{"formula": "trigonal GaAl2P3", "sg": "P31m, no. 157", "xc": "PET-OMat-S (machine-learned potential)", "volume [Å³ per atom]": 20.9}
{"formula": "Bi4Se2S", "sg": "C2/m", "xc": "rev-vdW-DF2", "volume [Å³ per atom]": 29.8}
{"formula": "tetragonal ordered CdSe0.5Te0.5", "sg": "P4/nmm, no. 129", "xc": "PBEsol", "volume [Å³ per atom]": 24.6}
{"formula": "triclinic ordered Ba2Zn0.25Hg0.75O3", "sg": "P1, no. 1", "xc": "MACE-MPA-0 (machine-learned potential)", "volume [Å³ per atom]": 20.3}
{"formula": "Cd3S2Se", "sg": "Fdd2", "xc": "PBEsol", "volume [Å³ per atom]": 25.8}
{"formula": "Y6P2SbAs3", "sg": "Cm", "xc": "HSE06", "volume [Å³ per atom]": 24.7}
{"formula": "rhombohedral SrLaTeSe", "sg": "R3m, no. 160", "xc": "PBEsol", "volume [Å³ per atom]": 31.0}
{"formula": "PtPd2Cu", "sg": "Cmcm", "xc": "EAM (force field)", "volume [Å³ per atom]": 13.9}